DFT results

A free-standing 0.99 nm diameter [110] nanowire of Co [Fm-3m] (18 atoms per period) was studied in RPBE on rescaled PBEsol geometries (remark: a lower magnetic state may have been missed), where its largest atomic moment, m$_{max}$ equals 1.86 μB, its lowest signed atom-resolved magnetic moment (positive along the largest moment) equals 1.72 μB and its net magnetic moment per 18-atom cell (sum of atomic moments) equals 32.06 μB.

Within RPBE on rescaled r²SCAN geometries, a free-standing 0.59 nm diameter [001] nanowire of W2N [I41/amd] (18 atoms per repeat, as W12N6) (remark: functionals differ widely on its moments) is found to have a largest atomic moment, m$_{max}$ of 0.00 μB.

Within r²SCAN, cleavage through a sheet of Mn on Cu sites in the (100) plane of Cu [Fm-3m] (Mn areal density 3.92 nm⁻², i.e. 1 per 4 in-plane primitive cells, uncharged cell, interlayer spacing 1.79 Å at the cut) is found to have a max. atomic magnetic moment (rigid opening displacement δ = 2.2 Å) of 4.07 μB and a largest magnetic moment on any atom after complete rigid separation of 4.07 μB.

Within PBEsol on rescaled r²SCAN geometries, a free-standing 0.69 nm thick (100) film of NbAs [I4$_1$md] (slab of 4 atomic layers, ordered N adlayer (2.4 atoms/nm²) on the top surface) (remark: functionals differ widely on its moments) is found to have a largest atomic moment, m$_{max}$ of 0.06 μB, a lowest signed atom-resolved magnetic moment (positive along the largest moment) of 0.00 μB and a net magnetic moment per 17-atom cell (sum of atomic moments) of 0.16 μB.